DFT results

When one CO molecule in TiSi2O6 with an amorphous structure (at one cell's bottleneck, in a ring of 2 Ti, 4 Si and 6 O atoms, centred 1.91 Å from the nearest atom of the undisturbed glass, closest contact O to O 2.55 Å) is calculated with r²SCAN+rVV10 (remark: not checked against measurements; a learned potential made the glass; counted from a lower form of the glass), the barrier to diffusion (highest point of the easiest path through the glass, relative to the lowest site) is 1.25 eV.

When one He atom in amorphous Ta3N5 (at one cell's bottleneck, in a ring of 4 Ta and 4 N atoms, centred 1.66 Å from the nearest atom of the undisturbed glass, closest contact He to N 1.94 Å) is calculated with rev-vdW-DF2 on r²SCAN+rVV10 geometries (remark: not checked against measurements; a learned potential made the glass; counted from a lower form of the glass), the barrier to diffusion (highest point of the easiest path through the glass, relative to the lowest site) is 1.63 eV.